{"formula": "WMoCr2Rh6", "sg": "Amm2", "case": "no spin", "xc": "r²SCAN", "crystallographic density Dx [g/cm3]": 12.24, "atomisation energy per atom [eV atom⁻¹]": 5.42, "total density of states (TDOS) at EF [per eV per atom]": 0.752}